Calculated properties

Calculations on the lithium barium thulium chloride LiBaTmCl₆ (space group P-31c) with r2SCAN+rVV10 yield a CBM effective mass of 2.80 mₑ.
Calculations on CaNiFeO(PO4)2 (space group Pnma) with r2SCAN+U yield a CBM effective mass of 3.50 mₑ.
Calculations on Ra2MgPoO6 (space group Fm-3m) with r2SCAN yield a CBM effective mass of 0.26 mₑ.
Calculations on C₇H₈ClNO₂ (space group P2₁/c) with r2SCAN+rVV10 yield a CBM effective mass of 2.90 mₑ.